First-principles data

Mn2O(PO4) [C2/c] | r²SCAN+U | calculated band gap: 0.8 eV
Sc2SiTe [R-3m] | r2SCAN | shear modulus: 44 GPa | Young's modulus: 110 GPa
CaMgZn [Amm2] | r2SCAN | density: 3.03 g/cm³ | energy above competing phases: 42 meV/atom | cohesive energy: 1.94 eV/atom | states at Fermi level: 0.56 per eV per atom
Li2BiTe3 [P-1] | the RPA on the volume (on r²SCAN's orbitals) | volume by the RPA: 29.76 Å³ per atom